DFT results

formula  space group  system  method  remark  lattice thermal conductivity within one 100 nm grain (a) [W/(m K)]  lattice thermal conductivity within one 100 nm grain (b) [W/(m K)]  lattice thermal conductivity within one 100 nm grain (c) [W/(m K)]
ordered Sc2Te2.5S0.5  C2/m  at 300 kelvin  r2SCAN+rVV10  metallic, and in good metals electrons carry most of the heat; the lattice part leaves out scattering by electrons, so may be too high  1.3  2.7  1.0